Computed values

the reaction Al(EtCp)I* → Al(EtCp)* + I* on Al/Ir-terminated IrAl(110) by harmonic transition-state theory on rev-vdW-DF2 (remark: this method missed its lab check on barriers; the barrier may be far too high, as the path may not begin at the reactant's lowest pose; no saddle, as the path falls straight to the products) => log10 of the forward rate constant in s⁻¹ (200 °C) 8.0, log10 of the forward rate constant in s⁻¹ (300 °C) 9.1, log10 of the forward rate constant in s⁻¹ (400 °C) 9.9, log10 of the backward rate constant in s⁻¹ (300 °C, per site at unit coverages) 6.6
reaction cyclo[C(CH2CH3)CH2CHCHCHCH]* → PhEt* + H* on Ru(10-15), PhEt: ethylbenzene by harmonic transition-state theory on RPBE//rev-vdW-DF2 => log10 of the forward rate constant in s⁻¹ (200 °C) 9.4, log10 of the forward rate constant in s⁻¹ (300 °C) 10.1, log10 of the forward rate constant in s⁻¹ (400 °C) 10.6, log10 of the backward rate constant in s⁻¹ (300 °C, per site at unit coverages) 4.6
Ag (Fm-3m), free-standing 0.71 nm thick (111) film, 3 atomic layers by PBEsol on rescaled r2SCAN geometries => density of states at the Fermi level 0.291 states/(eV atom)
WOCl2 adsorbed on Si-terminated tetragonal WSi2(112) by detailed balance with unit sticking on optB88-vdW//rev-vdW-DF2 (remark: the same calculation in rev-vdW-DF2 missed its lab check on binding energies; some starts fell apart, so it may be short-lived) => log10 of the desorption rate constant in s⁻¹ (200 °C) -22.6, log10 of the desorption rate constant in s⁻¹ (300 °C) -15.4, log10 of the desorption rate constant in s⁻¹ (400 °C) -10.4